According to r2SCAN+SOC, conduction electrons in kotoite-type Cd₃(BO₃)₂ has a Seebeck coefficient α for a doping density of 1e+18/cm³ at 900 K of -512 μV K⁻¹, a Seebeck coefficient α for a doping density of 1e+19/cm³ at 900 K of -316 μV K⁻¹ and a Seebeck coefficient α for a doping density of 1e+20/cm³ at 900 K of -139 μV K⁻¹. At the r2SCAN+SOC level, holes in Sb2OSeS (C2/m) (remark: The undoped crystal's own electrons and holes change the coefficient by 10 μV/K or more up to 10¹⁸ per cm³ at 900 K, and the second set's often at heavier doping and lower temperature too. Those values hang on the gap, and on giving electrons and holes the same relaxation time. r2SCAN usually makes a gap too narrow. HSE06 gives these bands a gap of 1.57 eV) shows a Seebeck coefficient α for a doping density of 1e+18/cm³ at 900 K of 651 μV K⁻¹, a Seebeck coefficient α for a doping density of 1e+19/cm³ at 900 K of 542 μV K⁻¹, a Seebeck coefficient α for a doping density of 1e+20/cm³ at 900 K of 346 μV K⁻¹ and a Seebeck coefficient α for a doping density of 1e+21/cm³ at 900 K of 158 μV K⁻¹.